WAlGaO$_6$ (P-42$_1$m, #113) by PET-MAD-S 1.6 (machine-learned potential) -> min. optical phonon freq. at Γ (imag. as negative) 71.20 cm-1
Cu (Im-3m, #229) by EAM (force field) -> C$_{11}$ 131.5 GPa, C$_{12}$ 145.8 GPa, C$_{44}$ 80.77 GPa